Simulation summary

- monoclinic ZrO2(-111) hydroxylated to 4.5 bridged OH groups/nm², surface Zr atom (bonded to 7 O, and to O of the adsorbate; 1.2 Å below the adsorbate-free surface's top heavy atom) beside intact adsorbed dicobalt hexacarbonyl tert-butylacetylene, 0.75 nm⁻² coverage: r2SCAN ΔSCF on r2SCAN+rVV10 geometries (remark: its lab check passed, but had no case like this; at best metastable, as a reacted form is lower; less sure, as electrons probably drifted into a level that the hole pulls down; less sure for a transition metal in a compound) core-level Zr 3d5/2 binding-energy shift (relative to the substrate's own line) 0.51 eV, final-state (screening) part of the Zr 3d5/2 shift (relative to the substrate's own line) 0.02 eV